At the r2SCAN level, polar orthorhombic (Pca21) Hf0.5Zr0.5O2 with Sc on 6.25% of the cation sites and compensating vacancies on 1.56% of the O sites ((111) film at +3% biaxial strain, one quasi-random Hf15Zr15Sc2O63 cell, single domain, axis 1 the long one and 3 along the polarization as counted from fluorite) (remark: not checked against measurements) shows a piezoelectric stress coefficient e$_{33}$ of -2.30 C/m², a piezoelectric stress coefficient e$_{31}$ of -4.74 C/m², a piezoelectric stress coefficient e$_{32}$ of -3.09 C/m², a piezoelectric stress coefficient e$_{15}$ of -0.55 C/m² and a piezoelectric stress coefficient e$_{24}$ of 0.76 C/m². According to harmonic transition-state theory on RPBE//rev-vdW-DF2, the surface reaction Ti(CH$_3$C(CH$_2$)CH$_3$)(CH$_3$)Cl$_2$(ads) → Ti(CH$_3$)Cl$_2$(ads) + CH$_3$C(CH$_2$)CH$_3$(ads) on Al-terminated γ-TiAl(110) (remark: no saddle, as the path falls straight to the products) has a log10(k$_f$/s⁻¹) at 200 °C of 13.0, a log10(k$_f$/s⁻¹) at 300 °C of 13.1 and a log10(k$_f$/s⁻¹) at 400 °C of 13.1. According to r2SCAN, t-Hf$_{0.5}$Zr$_{0.5}$O$_2$:Sc (P42/nmc) with 12.5% Sc on the cation sublattice and 3.12% charge-compensating V_O on the O sublattice (0% biaxial strain relative to the polar phase's (111) plane, lowest-energy orientation for this phase, one Hf$_{14}$Zr$_{14}$Sc$_4$O$_{62}$ SQS cell) (remark: the same calculation in r2SCAN+rVV10 missed its lab check) has a mean static dielectric constant at fixed strain of 54.9, an out-of-plane static permittivity at fixed strain, fourfold axis about 55° from the film normal of 46.2, a minimum principal value of the static relative permittivity tensor at fixed strain of 20.1, an intermediate principal clamped static permittivity ε^S of 65.2 and a largest eigenvalue of the static dielectric tensor at fixed strain of 79.2. According to PBEsol on r²SCAN+rVV10 geometries, the TaN/Al$_{0.67}$Sc$_{0.33}$N/TaN stack in short circuit ((0001)-oriented wurtzite film, N-terminated (111) electrodes) (film thickness 8 cation planes, less abundant cation ordered in zigzag chains, rock-salt-structured TaN strained in-plane to match the film, atomically sharp interfaces, single-domain state) (remark: the same calculation in r2SCAN+rVV10 missed its lab check; the electrode is strained by up to 5.4%; an electrode reconstructed; includes any change in the interface's bonding) has an electron barrier change ΔΦ$_n$ upon polarization switching (away from the electrode minus toward it) of 0.07 eV. According to DD-RSH-CAM, Ru on Hf's site in HfO2 (space group Pca21) (remark: less sure for a partly filled d or f shell; the carriers may be the host's own; a charge may not be stable) has a (+1/+3) defect level above the top of the valence band of 0.85 eV and a (+1/+3) defect level below the bottom of the conduction band of 6.25 eV. At the r²SCAN-D4//ωB97X-D3(BJ) level, the reaction CFClI(g) + e⁻ → CClI⁺(g) + F⁻(g) + e⁻ (remark: not checked against measurements) shows a minimum energy thermochemically required for the reaction at 0 K of 9.52 eV. At the r²SCAN+rVV10//rev-vdW-DF2 level, HCl adsorbed on Si-terminated CoSi2(111) precovered with 2.0 Co(Cp) per nm² (1.49 nm² cell) (remark: the same calculation in rev-vdW-DF2 missed its lab check on clean surfaces; the clean surface's cell may differ in width) shows a ΔΔE_ads vs. clean surface (positive = weaker binding) of -0.43 eV. According to r2SCAN, an unsupported nanowire of diameter 0.74 nm with its axis along [010], made of Ir1 Si1 (space group Pnma) (Ir$_5$Si$_5$ per period, 10 atoms in total) (remark: magnetic here, unlike the bulk, perhaps spuriously; functionals differ widely on its moments; its moments gain little, and may vanish with more k-points) has an electronic density of states at the Fermi energy, N(E$_F$) of 0.423 states/(eV atom). According to ωB97M-V//ωB97X-D3(BJ), gaseous MoOF3⁻ (triplet, anion of: trifluorooxomolybdenum) (remark: the singlet is spin-contaminated, so the true gap is probably about twice this) has a singlet–triplet electronic energy gap (E$_S$ − E$_T$) of 0.32 eV. At the PBEsol level, S substituting for Al at the metastable form of the coincidence interface of Al-terminated θ-CuAl2(001) with Ta-terminated WC-type TaN(0001) (area per solute 1.08 nm², supercell with 3:15 surface cells, rotation angle 15°, in-plane strains in TaN of 0.1% and -3.7%) (remark: the same calculation in r2SCAN missed its lab check; an idealized interface, with no sites tried inside the TaN; the clean interface may be only metastable; the fracture surfaces are metastable; the conductor would break within itself first) shows a Rice-Wang embrittlement energy per solute atom, signed negative for embrittlers and positive for cohesion enhancers, solute ending up on the TaN fracture surface of -3.51 eV. At the LDA level, zinc blende AlN doped with 33.3% Y on the cation sites (0 GPa, Al$_{32}$Y$_{16}$N$_{48}$ quasirandom supercell, single configuration) (remark: not checked against measurements) shows an energy above the wurtzite phase of 97.9 meV per formula unit. At the r2SCAN level, the (33-61) twin in WC-type MoP shows a radius of the largest empty sphere, measured to the nearest atom center of 2.33 Å. According to harmonic transition-state theory on RPBE//rev-vdW-DF2, CHOH* → CH* + OH* on Si-terminated TaSi$_2$(10-12) has a log10 of the reverse reaction rate per site in s⁻¹ at unit coverages and 300 °C of -5.4. According to r²SCAN on r²SCAN+rVV10 geometries, a C atom (in C3H8ClOSi; bonded to 2 H, C and Si) of the adsorbed product of the step O-Si(nPr)Cl2* + H2O → O-Si(nPr)Cl(OH)* + HCl (earlier: Si(nPr)Cl3 binds at O-H and loses Cl as HCl) on hydroxylated α-cristobalite SiO$_2$(101) (single silanols, 4.9 OH/nm²) (coverage 0.61 × 10¹⁴ cm⁻²) (remark: the product may have lower forms) has an initial-state Bader charge of C (no core hole) of -0.76 e, a Bader charge on core-ionised C, counting the hole's positive charge of -1.40 e and a Bader electron gain ΔN of the adsorbate in response to core ionization (overestimates the transferred charge) of 0.08. At the HSE06 on r²SCAN geometries level, a Zn atom (bonded to 4 O; 2.99 Å from the defect) at an O vacancy holding two H (charge +2; as one H on metal and a hydroxyl; the missing O was bonded to 1 In and 3 Zn; nearest metals Zn at 1.9 Å, Zn at 1.9 Å, In at 2.4 Å, Zn at 2.5 Å and Zn at 3.0 Å) in amorphous In-Zn oxide (In:Zn = 1:3) (remark: such values missed their lab check; a learned potential made the glass) shows a zinc-67 quadrupolar coupling C_Q of -22.6 MHz. At the HSE06 level, O on C's site next to interstitial F in 4H-SiC (space group P63mc) (4H polytype, charge 0, spin 1/2, on the quasi-cubic site of C, about Cs symmetry, nucleus: Si with 4 C at 1.89 to 1.90 Å, 3.3 Å from the atom with the most spin) shows a Voronoi spin population of the atom of 0.020 electrons, a l = 0 projected spin population in the atom's PAW sphere of 0.010 electrons, a p-orbital spin population in the atom's PAW sphere of 0.007 electrons and a N$_d$↑ − N$_d$↓ in the atom's PAW sphere of 0.001 electrons. At the ωB97M-V//ωB97X-D3(BJ) level, the gas-phase dissociative electron attachment e⁻ + MoCl3(PMe3) → MoCl2(PMe3)⁻ + Cl (remark: not checked against measurements; a ground state's spin is unsure) shows a minimum energy thermochemically required for the reaction at 0 K of 2.72 eV. At the PBEsol level, the band of the antisymmetric Ga-N stretch of NH bonded to three Ga (mixed with the skeletal bend at NH bonded to three Ga; one mode per cell) at the reacting site before the step H* + H* → H2(g) (at two bonded surface atoms (Ga-H and N-H)) on otherwise clean GaN(10-10) (1.3 nm² surface cell) (remark: less sure, as it couples to atoms that were held) shows a harm. freq. of 520 1/cm. At the r²SCAN+rVV10//rev-vdW-DF2 level, Ru(chd)(CO)3 adsorbed on Ru/Si-terminated CsCl-type RuSi(110) (chd: 1,3-cyclohexadiene) (remark: the same calculation in rev-vdW-DF2 missed its lab check on binding energies) shows a harmonic ΔG$_{ads}$ at 200 °C, 10 Pa of 0.58 eV, a harmonic ΔG$_{ads}$ at 300 °C, 10 Pa of 0.85 eV and a harmonic ΔG$_{ads}$ at 400 °C, 10 Pa of 1.13 eV. According to rev-vdW-DF2, the surface reaction CH$_4$_ads → CH$_3$_ads + H_ads on single-crystal Co(0001) has a r(C···H) of the scissile bond in the transition structure of 1.57 Å, a magnitude of the imaginary frequency at the transition state in the rigid-slab approximation of 927 1/cm, a Q$_{ads}$^TS (Bader, net) of -0.21 e and a change in forward activation energy on including zero-point energy of -0.14 eV. At the LAK on r²SCAN geometries level, an O atom (bonded to 2 In and 2 Zn; 2.78 Å from the defect) at an O vacancy (charge 0; the missing O was bonded to 4 In; nearest metals In at 1.5 Å, In at 2.1 Å, In at 2.2 Å, In at 2.6 Å and Zn at 3.7 Å) in amorphous InGaZnO_x (In/Ga/Zn molar ratio 5/1/6) (remark: such values missed their lab check; a learned potential made the glass) shows an electric quadrupole coupling constant C_Q of the O-17 nucleus of 1.97 MHz. According to ωB97M-V/SMD//B3LYP-D4, the transition state in the aqueous cleavage of the Ge-H bond of GeH(GeH3)2-H (a cluster model of germanium) by HF2⁻ (2 further explicit waters, etchant at 1 mol/L, direct path with no adduct; at this point: Ge-F forms, Ge-H breaks and H transfer) has a WBI of the Ge–H bond to the leaving group of 0.35, an intrinsic atomic orbital partial charge on the central germanium atom of 0.45 e, an IAO charge on the leaving H of -0.25 e and a bond order (Wiberg) of the nascent Ge–F bond of 0.34. At the LAK ΔSCF on r²SCAN geometries level, a metal with a share of the trapped electrons at interstitial H (charge -1; with two electrons trapped on metals) in amorphous InGaZnO_x (In/Ga/Zn molar ratio 2/2/1) (remark: not checked against measurements; a learned potential made the glass; without the cell's charged background, about 0.2 eV higher per unit of positive charge; some sites may ionize in a larger cell; some sites aren't minima in HSE06; some sites include a lasting rearrangement of the glass; most sites are probably less stable than at charge +1) shows an average Ga 2p binding energy shift for 10 sites occupied by Ga, with respect to the Ga average in the defect-free film of -0.61 eV, a minimum Ga 2p core-level binding-energy shift over 10 Ga sites (relative to the Ga mean in the defect-free film) of -0.86 eV, a XPS binding-energy shift of Ga 2p from the gallium average in the defect-free film (highest value among 10 sites where the probed atom is Ga) of -0.45 eV, an average In 3d binding energy shift for 39 sites occupied by In, with respect to the In average in the defect-free film of -0.41 eV, a minimum In 3d core-level binding-energy shift over 39 In sites (relative to the In mean in the defect-free film) of -0.94 eV and a XPS binding-energy shift of In 3d from the indium average in the defect-free film (highest value among 39 sites where the probed atom is In) of 0.05 eV. At the r2SCAN level, In1 P1 (space group F-43m) (under [100] uniaxial tensile stress) shows a minimum phonon frequency over q-points commensurate with a small supercell at a tensile strain of 30% (excluding acoustic modes at Γ, imaginary given as negative) of 1.34 THz.